DFT results

| formula | symmetry | case | method | result |
|---|---|---|---|---|
| Sr2SeBr2 | R-3m | - | r2SCAN+D3(BJ) | volume 34 Å³/atom |
| BaPt<sub>2</sub>In (11-20) | R-3m | slab thickness = 4.6 Å | r2SCAN meta-GGA | work function 3.7 eV |